Simulation summary

| formula | system | method | remark | result |
|---|---|---|---|---|
| β-Si3N4(0001) (6.0 NH2/nm², 6.0 NH/nm²) after adding 2.7 HCl/nm² | one impact of a neutral 25 eV Ar atom, normal incidence (θ = 0°), target point 0.1 Å from the highest Si atom, passing 1.66 Å from H 4.3 Å above the top and 1.73 Å from N 3.3 Å above the top, slab held at 0 K, depth below the uppermost host atom (negative values above it) | r2SCAN molecular dynamics | one trajectory, not a mean | depth of the incident particle at 1.2 fs -6.81 Å; depth of the incident particle at 7.1 fs -6.16 Å; depth of the incident particle at 13 fs -5.51 Å; depth of the incident particle at 18.9 fs -4.86 Å; depth of the incident particle at 25 fs -4.23 Å; depth of the incident particle at 31.2 fs -3.61 Å |
| amorphous SiO2 with Si-CH3 at a density of 4.1 nm⁻² | one impact of a neutral 25 eV Ar atom, impinging normally, impact parameters 1.54 Å (O, 3.2 Å below the top) and 1.40 Å (O, 5.8 Å below the top), slab 0 K, depth below the host's uppermost atom, negative if above | r2SCAN molecular dynamics | one trajectory, not a mean; a learned potential made the glass | depth of the incident particle at 465.2 fs -3.90 Å |